Within hybrid DFT (HSE06), a substitutional Sn impurity at the Sb site in BiSbTe3 (space group P2/m, no. 10) is found to have a transition level above valence band (0/-1) of 0.00 eV and a transition level below conduction band (0/-1) of 0.64 eV.